Simulation summary

an O vacancy with added 2 H near the interface of amorphous HfO2 on amorphous SiO2, 5.5 Å into the amorphous HfO2 from interface 1 | DFT-r2SCAN (remark: one site in one model; a lower structure may be missing; not checked against measurements) | interstitial-H binding energy (positive if bound) relative to 2 separate H_i 3.8 Å into amorphous HfO2, Fermi energy at the a-HfO2 gap center: 0.00 eV